## adsorbed AlH(CH3)2 on NiAl(110) (mixed Al/Ni termination, 22.4 Ni/nm² preadsorbed), A = 0.94 nm²
r2SCAN+rVV10//rev-vdW-DF2 results
remark: the same calculation in rev-vdW-DF2 missed its lab check on clean surfaces; the surface itself rearranges; may include the slab's own magnetism; the program warned about an electronic state; the layer rearranges into a higher form than its reference, and a lower one may exist; an adsorbed state may be short-lived; it may split as it lands
adsorption energy E_ads (negative = bound): -3.09 eV
weakening of adsorption relative to the clean surface (positive if weaker): -1.01 eV